Simulation summary

Mg3FeSi2O8 (#26), biaxially strained by +2% in the (001) plane; MACE-MPA-0 (machine-learned potential); strain energy per atom 6.633 meV atom⁻¹; direction-averaged in-plane stress σip (positive for tension) 4.777 GPa
CeYCo4Si4 (#12), biaxially strained by -2% in the (001) plane; DFT-LDA; strain energy per atom 11.45 meV atom⁻¹; direction-averaged in-plane stress σip (positive for tension) -6.562 GPa
Pt3TeSe5 (P3m1), +0.8% biaxial strain in the (0001) plane; r2SCAN+D3(BJ); strain energy per atom 1.521 meV atom⁻¹; direction-averaged in-plane stress σip (positive for tension) 1.287 GPa
ordered In0.125Al0.875N (#156), biaxially strained by -2% in the (10-10) plane; DFT (PBEsol) (remark: doubtful); strain energy per atom 10.69 meV atom⁻¹
PbSnSeTe (P4/mmm), +2% uniaxial strain along [110]; DFT-LDA; strain energy per atom 4.650 meV atom⁻¹; σ_uniaxial (tensile > 0) 2.561 GPa
Ba2TiSnO6 (#123), under uniaxial strain of +1.5% in the [100] direction; DFT-LDA; strain energy per atom 2.406 meV atom⁻¹; σ_uniaxial (tensile > 0) 3.864 GPa
MgZn2O3 (#44), under uniaxial strain of -2.4% in the [001] direction; DFT (PBEsol); strain energy per atom 1.112 meV atom⁻¹; σ_uniaxial (tensile > 0) -1.134 GPa
Ca2MgZn3O6 (R3), -2% biaxial strain in the (0001) plane; SevenNet-0 (machine-learned potential); strain energy per atom 4.807 meV atom⁻¹; direction-averaged in-plane stress σip (positive for tension) -2.822 GPa
Ni2Cu3 (#12), under uniaxial strain of -1% in the [100] direction; EAM (force field); strain energy per atom 0.849 meV atom⁻¹; σ_uniaxial (tensile > 0) -2.378 GPa
chalcopyrite beryllium silicon nitride, +1.6% [001] uniaxial strain, lateral dimensions fixed; MACE-MPA-0 (machine-learned potential); strain energy per atom 2.618 meV atom⁻¹; σ_uniaxial (tensile > 0) 6.149 GPa
cubic cobaltosic oxide, biaxially strained by -0.75% in the (111) plane; SevenNet-l3i5 (machine-learned potential) (remark: not the ground state); strain energy per atom 0.885 meV atom⁻¹; direction-averaged in-plane stress σip (positive for tension) -1.973 GPa
ZrOHCl (#25), biaxially strained by +0.8% in the (001) plane; CHGNet 0.3.0 (machine-learned potential) (remark: doubtful: it relaxed to a cell whose proportions differ from the given one's by over 8%); strain energy per atom 0.342 meV atom⁻¹; direction-averaged in-plane stress σip (positive for tension) 0.693 GPa
Na2SiO3 (disodium metasilicate) (#36), biaxially strained by +1.2% in the (010) plane; DFT (PBEsol); strain energy per atom 1.120 meV atom⁻¹; direction-averaged in-plane stress σip (positive for tension) 1.338 GPa
Hf2TiS3Se3 (Cm), +1.5% biaxial strain in the (001) plane, other dimensions held; r2SCAN+D3(BJ); strain energy per atom 4.831 meV atom⁻¹; direction-averaged in-plane stress σip (positive for tension) 2.372 GPa
Fe3Au3O8 (#155), (0001) in-plane biaxial strain of -3%, no out-of-plane cell relaxation; DFT (PBE) (remark: doubtful); strain energy per atom 23.85 meV atom⁻¹
Co3Pt2Ni3 (#115), biaxially strained by -2% in the (001) plane; EAM (force field); strain energy per atom 5.241 meV atom⁻¹; direction-averaged in-plane stress σip (positive for tension) -3.817 GPa
tetragonal tungstia (#129), biaxially strained by -1.5% in the (100) plane; r2SCAN meta-GGA; strain energy per atom 4.938 meV atom⁻¹; direction-averaged in-plane stress σip (positive for tension) -3.891 GPa
HfNb4C2N3 (R3m), -1.6% biaxial strain in the (0001) plane; PET-OMat-S (machine-learned potential); strain energy per atom 6.575 meV atom⁻¹; direction-averaged in-plane stress σip (positive for tension) -5.716 GPa
Ni6GaSi (#123), under uniaxial strain of +1% in the [110] direction; SevenNet-l3i5 (machine-learned potential); strain energy per atom 0.669 meV atom⁻¹; σ_uniaxial (tensile > 0) 1.908 GPa
Ga4C (R-3m), -1% biaxial strain in the (0001) plane; MACE-MPA-0 (machine-learned potential); strain energy per atom 0.741 meV atom⁻¹; direction-averaged in-plane stress σip (positive for tension) -0.614 GPa
InAl5N6 (#8), under uniaxial strain of -1% in the [100] direction; PET-OMAD-S (machine-learned potential); strain energy per atom 0.922 meV atom⁻¹; σ_uniaxial (tensile > 0) -2.628 GPa
ordered Sn0.5Ge0.5Se (#31), biaxially strained by -1.5% in the (010) plane; rev-vdW-DF2; strain energy per atom 3.380 meV atom⁻¹; direction-averaged in-plane stress σip (positive for tension) -1.400 GPa
Pb4SnSe5 (#139), +1.6% [001] uniaxial strain, lateral dimensions fixed; PET-OMAD-S (machine-learned potential); strain energy per atom 2.577 meV atom⁻¹; σ_uniaxial (tensile > 0) 1.790 GPa
TaW6 (#69), biaxially strained by -2% in the (010) plane; GFN1-xTB (tight binding); strain energy per atom 30.04 meV atom⁻¹; direction-averaged in-plane stress σip (positive for tension) -14.89 GPa